| formula | symmetry | method | result | expt. |
|---|---|---|---|---|
| HfTe5 | Cmcm | r2SCAN+rVV10 | theoretical density 6.70 g/cc; E_compound − E_competing phases -15 meV per atom; cohesive energy Ec 3.69 eV atom⁻¹; DOS(EF) 0.04 per eV per atom | density = 6.806 g/cm³ (298 K, pycnometry) |
| V2MoO8 (vanadium molybdenum oxide) | #31 | r2SCAN+U | theoretical density 3.73 g/cc; E_compound − E_competing phases 54 meV per atom | - |
| chalcopyrite Ga0.5Al0.5N | - | r2SCAN+rVV10 | theoretical density 4.78 g/cc; E_compound − E_competing phases 14 meV per atom; cohesive energy Ec 5.27 eV atom⁻¹ | - |
| Y3Al3Ti2O12 | Ia-3d | r²SCAN | theoretical density 4.59 g/cc; E_compound − E_competing phases 22 meV per atom; cohesive energy Ec 6.84 eV atom⁻¹ | - |